Simulation summary

## PdCoB (Fmmm, No. 69)
revPBE results
remark: doubtful: it includes the strain energy of another functional's geometry
formation energy: 0.0 eV/atom

## MoIrCoNi (Pmmm, No. 47)
PBEsol results
formation energy: -0.1 eV/atom

## NiAg₇ (Cmmm, No. 65)
LAK results
remark: doubtful: it includes the strain energy of another functional's geometry
formation energy: 0.2 eV/atom

## Ru₂NiCu₃ (P3̄m1, No. 164)
MACE-MPA-0 (machine-learned potential) results
formation energy: 0.2 eV/atom